First-principles data

At the TASK level, MgBePH (space group P3m1, #156) shows a calculated smallest direct gap of 4.122 eV. At the r2SCAN+D3(BJ)-ATM level, BeZn4Te5 (space group R3m) shows a mean electron effective mass of 0.14 m_e. At the DFT (PBEsol) level, Ti₆In₂CN (space group Fm3̄m, #225) shows a volume of 15 Å³/atom. At the DFT (r2SCAN) level, Li₄HF₃ (space group Pm3̄m, #221) (+1.5% shear deformation between [110] and [001]) (remark: without LO-TO splitting) shows a highest zone-center phonon frequency of 987 cm-1.